## orthorhombic Zn3Se2S [Imm2]
r2SCAN results
enthalpy of mixing ΔH_mix from the F-43m end members ZnSe and ZnS: 6.025 meV/atom